| Compound | Method | εs | measured |
|---|---|---|---|
| brucite (MDH) | B3LYP | 6.2 | static permittivity = 8.9 (brucite) |